When the band of the antisymmetric Si-N stretch of NH bonded to two Si (2 modes per cell) at the reacting site after the step N-H* + HfI4 → N-HfI3* + HI on β-Si3N4(0001) with NH2 and NH coverages of 6.0 and 6.0 nm⁻² (A_cell = 1.5 nm²) is calculated with r²SCAN+rVV10 (remark: the product may have lower forms), the d_avg of the bonds involved in the stretching mode is 1.708 Å, the bond-projected interatomic force constant in Cartesian coordinates is 20.4 eV/Å² and the weight of the assigned motion in the band is 78 %.

When the band of the antisymmetric Co-C stretch of CH bonded to two C and Co (2 modes per cell) at the reacting site after the step CoCp(CO)2 → Co(C5H5)(CO)* + CO* on clean Ir(111) surface (A_cell = 1.0 nm²) is calculated with rev-vdW-DF2 (remark: the product may have lower forms), the d_avg of the bonds involved in the stretching mode is 2.089 Å.

We ran rev-vdW-DF2 on the band of the antisymmetric Hf-O stretch of OH bonded to two Hf (mixed with the bend of OH bonded to two Hf; the higher in wavenumber of 2 such; one mode per cell) at the reacting site before the step O-HfCl3* + H2O → O-HfCl2(OH)* + HCl (earlier: HfCl4 binds at O-H and loses Cl as HCl) on a-HfO2 with 6.7 surface OH sites per nm² (A_cell = 1.2 nm²) (remark: one small patch, and a learned potential made the glass) and found that its d_avg of the bonds involved in the stretching mode is 2.093 Å.

When the band of the antisymmetric W-F stretch of F bonded to Ru and W (the lower in wavenumber of 2 such; one mode per cell) at the reacting site before the step WF5* → WF4* + F* (earlier: WF6 dissociates at its bond to F) on bare Ru(0001) (1.0 nm² cell) is calculated with r²SCAN+rVV10, the d_avg of the bonds involved in the stretching mode is 2.016 Å and the bond-projected interatomic force constant in Cartesian coordinates is 8.3 eV/Å².

We ran DFT (PBEsol) on the band of the antisymmetric C-H stretch of CH3 bonded to Mo and Si (2 modes per cell) at the reacting site before the step F* + SiMe3* → SiMe3F (earlier: SiMe3F dissociates at its bond to F) on clean Mo(110) surface (A_cell = 1.1 nm²) and found that its d_avg of the bonds involved in the stretching mode is 1.103 Å.

When the band of the Hf-Cl stretch of Cl bonded to Hf (the higher in wavenumber of 2 such; one mode per cell) at the reacting site before the step O-H* + O-HfCl3* → (O)2HfCl2* + HCl (earlier: HfCl4 binds at O-H and loses Cl as HCl) on a-InGaZnO4 with 6.9 surface OH sites per nm² (A_cell = 1.2 nm²) is calculated with r²SCAN+rVV10 (remark: one small patch, and a learned potential made the glass), the d_avg of the bonds involved in the stretching mode is 2.323 Å and the bond-projected interatomic force constant in Cartesian coordinates is 15.4 eV/Å².

We ran DFT (PBEsol) on the band of the antisymmetric C-H stretch of CH3 bonded to Si (6 modes per cell) at the reacting site after the step O-H* + SiMe3(NMe2) → O-SiMe3* + HNMe2 on hydroxylated α-Al2O3(1-102) with terminal and bridging OH densities of 4.1 and 4.1 nm⁻² (A_cell = 1.2 nm²) (remark: the product may have lower forms) and found that its d_avg of the bonds involved in the stretching mode is 1.105 Å.

When the band of the antisymmetric Hf-O stretch of OH bonded to Hf (one mode per cell) at the reacting site before the step Hf-O-H* + Zr(NMe2)4 → Hf-O-Zr(NMe2)3* + HNMe2 (earlier: HfCl4 binds at O-H and loses Cl as HCl, then H2O replaces the grafted group's Cl with OH, releasing HCl (three times)) on α-cristobalite SiO2(101) surface with 4.9 single silanol groups per nm² (A_cell = 1.6 nm²) is calculated with rev-vdW-DF2, the d_avg of the bonds involved in the stretching mode is 2.038 Å.

We ran r²SCAN+rVV10 on the band of the S-H stretch of weakly hydrogen-bonded SH bonded to three Zn (2 modes per cell) on H2S/zb-ZnS(110) (one molecule per top-layer Zn, 1/3 dissociated into SH and H) (A_cell = 1.2 nm²) and found that its d_avg of the bonds involved in the stretching mode is 1.350 Å, its bond-projected interatomic force constant in Cartesian coordinates is 23.5 eV/Å² and its H···S H-bond distance is 2.72 Å.

When the band of the antisymmetric C-H stretch of CH3 bonded to Si (2 modes per cell) at the reacting site after the step SiH3CH3(g) → SiH2CH3* + H* (at the two atoms of one dimer (bare Ge and bare Ge)) on clean, 2×1-reconstructed (001) face of germanium (A_cell = 2.6 nm²) is calculated with rev-vdW-DF2 (remark: the product may have lower forms), the d_avg of the bonds involved in the stretching mode is 1.102 Å.

We ran DFT (PBEsol) on the band of the symmetric Ga-C stretch of CH3 bonded to Ga (one mode per cell) at the reacting site after the step Ga(CH3)3(g) → Ga(CH3)2* + CH3* (at two bonded surface atoms (bare Si and bare Si)) on H-terminated Si(110) (apart from the reaction site) (A_cell = 1.3 nm²) (remark: the product may have lower forms) and found that its d_avg of the bonds involved in the stretching mode is 1.963 Å.

When the band of the C-H stretch of CH bonded to two C and W (mixed with the C-H stretch of CH bonded to two C and two W; 2 modes per cell) at the reacting site after the step RuCp2 → Ru(C5H5)* + C5H5* on clean W(110) surface (A_cell = 1.1 nm²) is calculated with rev-vdW-DF2 (remark: the product may have lower forms), the d_avg of the bonds involved in the stretching mode is 1.093 Å.

We ran r²SCAN+rVV10 on the band of the symmetric Mo-O stretch of O bonded to In and Mo (one mode per cell) at the reacting site after the step MoO2Cl2 → MoO2Cl* + Cl* on bare (110) surface of InP (A_cell = 1.5 nm²) (remark: the product may have lower forms) and found that its d_avg of the bonds involved in the stretching mode is 1.722 Å and its bond-projected interatomic force constant in Cartesian coordinates is 39.3 eV/Å².

When the band of the O-H stretch of weakly hydrogen-bonded OH bonded to three La (the higher in wavenumber of 2 such; 2 modes per cell) at the reacting site before the step O-H* + HfCl4 → O-HfCl3* + HCl on hydroxylated hexagonal La2O3(0001) surface with 10.0 OH/nm² (A_cell = 1.2 nm²) is calculated with DFT (PBEsol) (remark: one of several forms of this termination), the d_avg of the bonds involved in the stretching mode is 0.979 Å.

When the band of the Hf-Cl stretch of Cl bonded to Hf (2 modes per cell) at the reacting site after the step O-H* + HfCl4 → O-HfCl3* + HCl on hydroxylated monoclinic ZrO2(001) (bridging OH density 7.5 nm⁻²) (A_cell = 1.1 nm²) is calculated with DFT (PBEsol) (remark: the product may have lower forms), the d_avg of the bonds involved in the stretching mode is 2.390 Å.